First-principles data

RbCrSe2 [I-4m2] by DFT (PBEsol) => second-order elastic constant C12 16.19 GPa, second-order elastic constant C13 25.39 GPa, second-order elastic constant C33 42.47 GPa, second-order elastic constant C44 18.35 GPa, maximum local spin moment 2.834 Bohr magnetons, polycrystalline Poisson's ratio ν (Hill average) 0.297
NbCo2Ni [P4/mmm, #123] by DFT (PBEsol) => second-order elastic constant C12 168.5 GPa, second-order elastic constant C13 192.5 GPa, second-order elastic constant C33 365.5 GPa, second-order elastic constant C44 164.4 GPa, maximum local spin moment 0.401 Bohr magnetons, polycrystalline Poisson's ratio ν (Hill average) 0.275
MnFeNiGa [F-43m, #216] by DFT (PBEsol) => second-order elastic constant C12 183.2 GPa, second-order elastic constant C44 148.1 GPa, maximum local spin moment 2.722 Bohr magnetons, polycrystalline Poisson's ratio ν (Hill average) 0.317, v_L (polycrystal) 6.109 km s⁻¹, polycrystalline transverse sound velocity 3.164 km s⁻¹
FePt2Cd [P4/mmm, #123] by DFT (PBEsol) => second-order elastic constant C12 103.0 GPa, second-order elastic constant C13 161.4 GPa, second-order elastic constant C33 264.0 GPa, second-order elastic constant C44 83.47 GPa, maximum local spin moment 3.028 Bohr magnetons, polycrystalline Poisson's ratio ν (Hill average) 0.332